Calculated properties

Within r2SCAN, Ta3Rh5 (Amm2, no. 38) (on the lattice of Mo3Rh5) is found to have an electron-phonon resistivity at 300 K of 47.6 μΩ·cm.
Ti2Ni (I4/mmm, no. 139) was studied in r2SCAN, where its electron-phonon resistivity at 300 K equals 19.6 μΩ·cm.